Simulation summary

Crystal; System; Theory; Wiberg bond order (WBO) of the silicon–oxygen bond to the leaving group; IAO atomic charge at the Si centre [e]; IAO-derived partial atomic charge on the O being displaced [e]
third transition state in the aqueous cleavage of the Si-O bond of Si(OH)3-OH by H3PO4; "1 further explicit water, etchant at 1 mol/L, associative path; at this point: Si-O breaks"; ωB97M-V/SMD//B3LYP-D4; 0.19; 1.92; -0.72